gas-phase dissociative ionization e⁻ + iPr → CMe2 + H⁺ + 2 e⁻, parent molecule: isopropyl radical by B2GP-PLYP-D3(BJ)//ωB97X-D3(BJ) (remark: not checked against measurements; a ground state's spin is unsure) → reaction threshold energy from thermochemistry at 0 K 18.00 eV
O-atom loss on electron ionization of gaseous OsO$_{3}$F$_{2}$ (products: OsO$_{2}$F$_{2}$⁺ + O + 2 e⁻) by ωB97M-V//ωB97X-D3(BJ) (remark: not checked against measurements) → reaction threshold energy from thermochemistry at 0 K 13.65 eV
gas-phase ion-pair formation e⁻ + nBuOH → CH3CH2CH2CHOH⁺ + H⁻ + e⁻, parent molecule: 1-butanol by CCSD(T)//ωB97X-D3(BJ) (remark: not checked against measurements) → reaction threshold energy from thermochemistry at 0 K 9.78 eV
the gas-phase dissociative ionization e⁻ + MoCp(CO) → MoCp + CO⁺ + 2 e⁻ by CCSD(T)//ωB97X-D3(BJ) (remark: not checked against measurements; some of this molecule's thresholds have a large triples correction; a ground state's spin is unsure) → reaction threshold energy from thermochemistry at 0 K 16.27 eV
the gas-phase dissociative ionization e⁻ + Fe(CO)(NO)2 → Fe(CO)(NO) + NO⁺ + 2 e⁻ by B2GP-PLYP-D3(BJ)//ωB97X-D3(BJ) (remark: not checked against measurements) → reaction threshold energy from thermochemistry at 0 K 11.16 eV
gas-phase dissociative electron attachment e⁻ + P(vinyl) → P⁻ + C2H3 by B2GP-PLYP-D3(BJ)//ωB97X-D3(BJ) (remark: not checked against measurements) → reaction threshold energy from thermochemistry at 0 K 2.89 eV
gas-phase ion-pair formation e⁻ + RuCpEt(CO) → RuEt(CO)⁺ (rearranged) + Cp⁻ + e⁻ by B2GP-PLYP-D3(BJ)//ωB97X-D3(BJ) (remark: not checked against measurements; a ground state's spin is unsure) → reaction threshold energy from thermochemistry at 0 K 9.56 eV
gas-phase dissociative ionization e⁻ + Te(iPr)F → TeF + iPr⁺ + 2 e⁻ by PBE0-D3(BJ)//ωB97X-D3(BJ) (remark: not checked against measurements) → reaction threshold energy from thermochemistry at 0 K 9.48 eV
gas-phase dissociative ionization e⁻ + Ni(EtCp)(OH) → Ni(OH) + EtCp⁺ + 2 e⁻ by ωB97M-V//ωB97X-D3(BJ) (remark: not checked against measurements; a ground state's spin is unsure) → reaction threshold energy from thermochemistry at 0 K 11.32 eV
gas-phase dissociative ionization e⁻ + As(SiMe3)Cl2 → AsCl2⁺ + SiMe3 + 2 e⁻ by B2GP-PLYP-D3(BJ)//ωB97X-D3(BJ) (remark: not checked against measurements) → reaction threshold energy from thermochemistry at 0 K 11.38 eV
gas-phase electron-impact dissociative ionization Se(SH)$_{2}$ + e⁻ → SH⁺ + Se(SH) + 2e⁻ by PBE0-D3(BJ)//ωB97X-D3(BJ) (remark: not checked against measurements) → reaction threshold energy from thermochemistry at 0 K 12.54 eV
gas-phase dissociative electron attachment e⁻ + RhMeF2 → RhMeF⁻ + F by CCSD(T)//ωB97X-D3(BJ) (remark: not checked against measurements) → reaction threshold energy from thermochemistry at 0 K 1.98 eV
Br-atom loss on electron ionization of gaseous NbBr$_{2}$ (products: NbBr⁺ + Br + 2 e⁻) by B2GP-PLYP-D3(BJ)//ωB97X-D3(BJ) (remark: not checked against measurements) → reaction threshold energy from thermochemistry at 0 K 11.49 eV
gas-phase dissociative ionization e⁻ + GeMe2(tBu) → GeMe2⁺ + tBu + 2 e⁻ by r2SCAN-D4//ωB97X-D3(BJ) (remark: not checked against measurements) → reaction threshold energy from thermochemistry at 0 K 9.36 eV
gas-phase dissociative ionization e⁻ + SnH3Et → SnH3 + C2H5⁺ + 2 e⁻ by B2GP-PLYP-D3(BJ)//ωB97X-D3(BJ) (remark: not checked against measurements) → reaction threshold energy from thermochemistry at 0 K 10.81 eV
gas-phase dissociative ionization e⁻ + Si(CH2Ph)(OMe)3 → Si(OMe)3⁺ + CH2Ph + 2 e⁻ by r2SCAN-D4//ωB97X-D3(BJ) (remark: not checked against measurements) → reaction threshold energy from thermochemistry at 0 K 9.46 eV